First-principles data

one V atom on free-standing monolayer 1H-MoS₂ with O substituting both S atoms of one column, transition state for permeation through the layer | r²SCAN+rVV10 | d_min(V–S): 2.43 Å | E_def of the sheet: 6.44 eV